{"formula": "α-NiMoO4", "sg": "C2/m", "case": "Cr_Ni center (site 2 of 2), 1 in 4", "xc": "vdW-DF-cx+U", "cell spin magnetic moment [μB]": 8, "maximum site-projected spin moment [μB]": 2.837}
{"formula": "Na3Sn2F6Cl", "sg": "R-3c", "case": "Bi substituting for Sn, 1 in 4", "xc": "r2SCAN+rVV10", "remark": "doubtful: the k-mesh, or the interpolation on it, may be too coarse", "cell spin magnetic moment [μB]": 0.500, "maximum site-projected spin moment [μB]": 0.057}
{"formula": "In2GaP3 (indium gallium phosphide)", "sg": "Pmm2", "case": "neutral V_In center (site 1 of 3), 24-atom cell", "xc": "PBEsol", "remark": "doubtful", "cell spin magnetic moment [μB]": 0.126, "maximum site-projected spin moment [μB]": 0.014}
{"formula": "Ga4Al4P7As", "sg": "R3m", "case": "neutral V_Ga center (site 3 of 4), 48-atom cell", "xc": "LDA", "remark": "doubtful", "cell spin magnetic moment [μB]": 0.996}
{"formula": "Mo3RuN4 (molybdenum ruthenium nitride)", "sg": "P-6m2", "case": "Mn_Mo center (site 4 of 4), 16.7% Mn", "xc": "HSE06", "cell spin magnetic moment [μB]": 2.32, "maximum site-projected spin moment [μB]": 3.895}
{"formula": "MnWO4 (manganese tungsten oxide)", "sg": "Cmcm", "case": "neutral W_i center, 36-atom cell", "xc": "r2SCAN+rVV10", "remark": "not the ground state", "cell spin magnetic moment [μB]": 30, "maximum site-projected spin moment [μB]": 4.307}
{"formula": "GeSi3", "sg": "Pm", "case": "neutral Si vacancy (site 11 of 12), 32-atom cell", "xc": "LDA", "remark": "doubtful", "cell spin magnetic moment [μB]": 0.257, "maximum site-projected spin moment [μB]": 0.021}
{"formula": "BaFeS2O8", "sg": "P-3", "case": "neutral Fe_i center, 36-atom cell", "xc": "r2SCAN+rVV10", "cell spin magnetic moment [μB]": 16, "maximum site-projected spin moment [μB]": 3.553}
{"formula": "PbAl2TiO6", "sg": "C2/c", "case": "neutral H interstitial, 40-atom cell", "xc": "LDA", "cell spin magnetic moment [μB]": 1, "maximum site-projected spin moment [μB]": 0.231}
{"formula": "gamma-CuMoO4", "sg": "P-1", "case": "N substituting for O (site 6 of 12), 1 in 24", "xc": "r²SCAN", "cell spin magnetic moment [μB]": 5, "maximum site-projected spin moment [μB]": 0.689}
{"formula": "CuB4O7", "sg": "Cmcm", "case": "Ge_B center (site 2 of 2), 1 in 16", "xc": "PBEsol", "cell spin magnetic moment [μB]": 3, "maximum site-projected spin moment [μB]": 0.542}
{"formula": "Pb6SnSe4Te3", "sg": "Cm", "case": "neutral Se-on-Pb antisite (site 4 of 6), 42-atom cell", "xc": "r2SCAN+rVV10", "cell spin magnetic moment [μB]": 2, "maximum site-projected spin moment [μB]": 0.542}
{"formula": "CaPdO3 (calcium palladium oxide)", "sg": "Cmcm", "case": "neutral Pd_Ca center, 30-atom cell", "xc": "PBEsol", "cell spin magnetic moment [μB]": 2, "maximum site-projected spin moment [μB]": 0.806}
{"formula": "cubic BaZrO3", "sg": "Pm-3m", "case": "Si_O center, 8.33% Si", "xc": "r²SCAN", "cell spin magnetic moment [μB]": 2}
{"formula": "In8P3As5", "sg": "R3m", "case": "neutral In vacancy (site 3 of 8), 48-atom cell", "xc": "PBEsol", "remark": "doubtful", "cell spin magnetic moment [μB]": 0.995}
{"formula": "Nb4Pt5Sn5", "sg": "P1", "case": "Al substituting for Pt (7-fold site), 1 in 10", "xc": "SOGGA11", "remark": "doubtful", "cell spin magnetic moment [μB]": 0.342, "maximum site-projected spin moment [μB]": 0.082}
{"formula": "tavorite LiPVO4F", "case": "Mo_V center (site 1 of 2), 16.7% Mo", "xc": "r2SCAN+D3(BJ)-ATM", "cell spin magnetic moment [μB]": 13}
{"formula": "MgMoN2", "sg": "P63/mmc", "case": "Lu substituting for Mo, 1 in 8", "xc": "LDA", "remark": "doubtful", "cell spin magnetic moment [μB]": 0.435, "maximum site-projected spin moment [μB]": 0.090}
{"formula": "CuAs3O8", "sg": "C2/m", "case": "Ni_Cu center, 1 in 4", "xc": "vdW-DF", "remark": "doubtful: the moment doesn't fit the electron count, so bands are partly filled on this k-mesh", "cell spin magnetic moment [μB]": 2.821, "maximum site-projected spin moment [μB]": 1.550}
{"formula": "β-BiF3", "case": "neutral V_F center (3-fold site), 32-atom cell", "xc": "LDA", "cell spin magnetic moment [μB]": 1, "maximum site-projected spin moment [μB]": 0.790}
{"formula": "Mg3BN3", "sg": "P4/mmm", "case": "C_N center (6-fold site), 1 in 24", "xc": "r2SCAN+SOC", "cell spin magnetic moment [μB]": 1, "maximum site-projected spin moment [μB]": 0.285, "largest absolute orbital contribution to an atom's magnetic moment [μB]": 0.003}
{"formula": "ZnV2O6", "sg": "Amm2", "case": "neutral O vacancy (1-fold site), 36-atom cell", "xc": "r²SCAN", "cell spin magnetic moment [μB]": 1.999}
{"formula": "orthorhombic perovskite ScAlO3", "case": "Hf_Al center, 1 in 8", "xc": "r²SCAN", "cell spin magnetic moment [μB]": 1}
{"formula": "Pb2ScTaO6 (lead scandium tantalum oxide)", "sg": "Pmm2", "case": "Cl_O center (site 3 of 5), 8.33% Cl", "xc": "PBEsol", "remark": "doubtful", "cell spin magnetic moment [μB]": 0.099, "maximum site-projected spin moment [μB]": 0.016}
{"formula": "Li2CaBr4 (lithium calcium bromide)", "sg": "C2/m", "case": "Te_Br center (3-fold site), 1 in 20", "xc": "LDA", "cell spin magnetic moment [μB]": 1, "maximum site-projected spin moment [μB]": 0.807}
{"formula": "RbNaPtF6 (rubidium sodium platinum fluoride)", "sg": "P312", "case": "neutral V_F center, 27-atom cell", "xc": "MS-B86bl", "cell spin magnetic moment [μB]": 1, "maximum site-projected spin moment [μB]": 0.605}
{"formula": "YScO3 (yttrium scandium oxide)", "sg": "R3", "case": "Pb_Sc center (site 2 of 2), 1 in 8", "xc": "r²SCAN", "cell spin magnetic moment [μB]": 1, "maximum site-projected spin moment [μB]": 0.185}
{"formula": "Cs2ZrO3", "sg": "Cmcm", "case": "neutral Zr vacancy, 36-atom cell", "xc": "PBEsol", "cell spin magnetic moment [μB]": 4, "maximum site-projected spin moment [μB]": 1.136}
{"formula": "CsV2S2O", "sg": "P4/mmm", "case": "Mn substituting for V, 1 in 8", "xc": "HSE06", "cell spin magnetic moment [μB]": 2, "maximum site-projected spin moment [μB]": 4.170}
{"formula": "Sr2H3B5O11", "sg": "C2", "case": "neutral V_H center (1-fold site), 42-atom cell", "xc": "AK13", "cell spin magnetic moment [μB]": 1, "maximum site-projected spin moment [μB]": 0.754}
{"formula": "Na2Li2NpO5 (sodium lithium neptunium oxide)", "sg": "Cm", "case": "Pb_Na center (site 1 of 2), 1 in 8", "xc": "DD-RSH-CAM", "cell spin magnetic moment [μB]": 5, "maximum site-projected spin moment [μB]": 2.202}
{"formula": "Ca4IrO6 (calcium iridium oxide)", "sg": "R-3c", "case": "C_O center, 1 in 24", "xc": "r²SCAN", "cell spin magnetic moment [μB]": 2, "maximum site-projected spin moment [μB]": 0.465}